First-principles data

1. TaV14W (Cmmm): r2SCAN formation energy 0.0 eV per atom
2. MnPd2Te3 (C2/m): r2SCAN formation energy -0.3 eV per atom